Simulation summary

monoclinic HfO₂(001) hydroxylated to 7.6 bridged OH groups/nm², Hf atom (in Cl3Hf; bonded to 3 Cl, and to 3 O of the surface) of the adsorbed product of the step O-H* + HfCl4 → O-HfCl3* + HCl, coverage = 0.95/nm2
functional: r²SCAN ΔSCF on r²SCAN+rVV10 geometries
remark: not checked against measurements; the product may have lower forms; less sure for a transition metal in a compound
shift in Hf 4f7/2 core ionisation energy relative to hafnium attached to 4 Cl in HfCl₄ gas: -2.33 eV
Hf 4f7/2 CLS in the initial-state approximation, relative to Hf bonded to 4 Cl in an isolated HfCl₄ molecule: -1.21 eV
electronic relaxation part of the hafnium 4f7/2 XPS shift, referenced to Hf attached to 4 Cl in HfCl₄ vapour: -1.12 eV